Calculated properties

ωB97M-V//PBE0-D3(BJ) run on gas-phase reaction ReCp(C2Me2)(CO)2 → ReCp(CO)2 + butyne, C2Me2: 2-butyne, butyne: 2-butyne (remark: not checked against measurements) finished: BDE_298 = 206.0 kJ mol⁻¹, reaction Gibbs energy, ΔrG, at T = 298 K and p = 1 bar = 153 kJ mol⁻¹, reaction Gibbs energy, ΔrG, at T = 500 K and p = 1 bar = 117 kJ mol⁻¹, reaction Gibbs energy, ΔrG, at T = 700 K and p = 1 bar = 81 kJ mol⁻¹
DD-PBE0 + transition-state theory with r²SCAN prefactors run on O-vacancy defect in a-In-Ga-Zn-O of metal composition In:Ga:Zn = 1:4:1 (atomic), structure 7, 174 atoms per cell (remark: a learned potential made the glass; not checked against measurements) finished: activation energy of the defect's diffusivity at charge +2, 100 to 400 °C = 1.62 eV, common logarithm of the pre-exponential diffusion constant D₀ in cm² s⁻¹, charge state +2, 100 to 400 °C = -2.7
RPBE + defect scattering theory run on hafnium disilicide (HfSi2) [Cmcm], nitrogen displaced off-center from the silicon lattice site, Si site, Wyckoff 4c, nearest neighbor Si, dNN = 2.39 Å (remark: not checked against measurements) finished: orientationally averaged specific residual resistivity (dilute limit) = 39.3 μΩ cm per at.%
r²SCAN+rVV10 run on amorphous Si2N2O with 1.7 NH2, 3.4 OH and 3.4 NH per nm², surface N atom (bonded to 2 H and 2 Si; donating an H bond to Cl, donating an H bond to N; 2.1 Å below the adsorbate-free surface's top heavy atom) beside reacted HCl (split into Cl (with no bond to the surface) and H (on N)), coverage = 0.85/nm2 (remark: one small patch, and a learned potential made the glass; the surface is metastable, as it has a lower form; other products may be lower) finished: N-H bond length (min) = 1.03 angstrom, longest N–H bond length = 1.08 angstrom, bond distance R(N–Si) = 1.79 angstrom, H···N distance as donor D in D–H···N = 2.01 angstrom, H···Cl distance as donor D in D–H···Cl = 1.91 angstrom
HSE06 run on interstitial H near the interface of Hf0.5Zr0.5O2/SiO2 on Si(001), 4.8 Å into the amorphous Hf0.5Zr0.5O2 from interface 2, the first interface of SiO2 with Hf0.5Zr0.5O2, bonded to 1 O at charge +1, bonded to 1 Hf + 2 Zr at charge -1 (remark: one site in one model; one charge is only metastable; the H stays a proton, with its electrons on the stack's own atoms; this method missed its lab check) finished: thermodynamic charge-state transition energy (+1/0) from the top of the silicon valence band = 1.25 eV, EC − Et (+1/0, Si) = -0.12 eV, (+1/0) charge transition level above the VBM of amorphous SiO2 = 4.75 eV, Ec − E(+1/0), amorphous SiO2 = 2.72 eV, (+1/0) charge transition level above the VBM of amorphous Hf0.5Zr0.5O2 = 4.45 eV, Ec − E(+1/0), amorphous Hf0.5Zr0.5O2 = 0.86 eV
rev-vdW-DF2 run on NO-covered Hf/N-terminated HfN(100), surface cell area 1.03 nm² (remark: the surface itself rearranges) finished: work function at a coverage of 5.8 per nm² = 6.26 eV, adsorbate Bader charge, averaged over the adlayer, at 5.8 adsorbates/nm² = -1.45 e, work function at a coverage of 6.8 per nm² = 6.04 eV, adsorbate Bader charge, averaged over the adlayer, at 6.8 adsorbates/nm² = -1.43 e
r²SCAN+SOC + Boltzmann transport with a constant mean free path run on CsCl-type LiAg, r2SCAN-relaxed structure (remark: the same calculation in r2SCAN missed its lab check) finished: nH(295 K) from the magnitude of the mean Hall coefficient = 5.23 ×10²² cm⁻³, μH/λ at 295 K (mean free path λ in nm) = 1.21 cm²/Vs
PBEsol run on (100)-oriented anatase TiO2/ZrO2 superlattice, alternating 1 and 1 cation layers, stress-free, space group P21/m (remark: not checked against measurements) finished: calculated band-gap energy = 2.65 eV
DD-RSH-CAM run on cristobalite-like germanium diselenide [I-42d], Ge-site Mg finished: ε(0/-2) − Ev = 1.27 eV, Ec − ε(0/-2) = 1.60 eV
transition-state theory on HSE06-D3(BJ)//r²SCAN+rVV10 run on hydroxylated monoclinic ZrO2 (-111) surface with a bridging OH density of 4.5 nm⁻², reaction [C4H10O3P]H* + MoCl5 → [C4H10O3P]MoCl4* + HCl at a full inhibitor layer of butylphosphonic acid (bound by BuPO3H2 + OH* → PC4H10O3* + H2O; 4.5 per nm²), less one molecule per cell,, cell footprint 1.33 nm², gas pressure set to 10 Pa (remark: not checked against measurements; an unconfirmed saddle; the reference layer relaxed to a lower form; with estimated vibrations) finished: Arrhenius activation energy for reaction from the adsorbed state (400 °C) = 0.90 eV, log10 of the forward rate constant from the adsorbed state (s⁻¹) at 400 °C = 5.3, log10 of the reactive sticking probability at 400 °C = -6.1
scalar-relativistic Hartree-Fock run on Ne–Zn pair (neutral atoms, isolated), lowest electronic state found, relative to the separated-atom limit (remark: not checked against measurements) finished: V(r = 1 Å) = 49.04 eV, V(r = 1.1 Å) = 30.01 eV, V(r = 1.2 Å) = 18.66 eV, V(r = 1.3 Å) = 11.88 eV, V(r = 1.4 Å) = 7.796 eV, V(r = 1.5 Å) = 5.289 eV
r2SCAN run on C vacancy near the interface of SiO2 on 4H-SiC(11-20), site coordinated to 4 Si in the 4H-SiC layer, at a distance of 3.8 Å from interface 2 (remark: one site in one model; a metastable level in HSE06; a nearby site is lower; a lower state of another sort isn't counted; includes a wider rearrangement of the stack; the same calculation in HSE06 missed its lab check) finished: defect level (+1/0) above EV of 4H-SiC = 0.71 eV